zinc-blende GaAs (F-43m), Te on As's site next to a vacancy of Ga, net spin 2 μB at charge 0 and 1 μB at charge -1 by DFT-r2SCAN (remark: depends on the cell's size; such values missed their lab check) → lattice relaxation energy in charge state 0, starting from the relaxed structure of charge state -1 0.08 eV, Huang–Rhys factor S for relaxation in charge state 0 from the geometry of charge state -1 6.0, effective phonon energy at charge 0, 0/-1 configuration coordinate 11 meV, lattice relaxation energy in charge state -1, starting from the relaxed structure of charge state 0 0.09 eV, Huang–Rhys factor S for relaxation in charge state -1 from the geometry of charge state 0 6.6, effective phonon energy at charge -1, 0/-1 configuration coordinate 13 meV
calcium difluoride (Fm-3m), Ca-site Na, net magnetization 1 μB (q = 0), 0 μB (q = -1) by DFT-r2SCAN (remark: such values missed their lab check) → lattice relaxation energy in charge state -1, starting from the relaxed structure of charge state 0 2.92 eV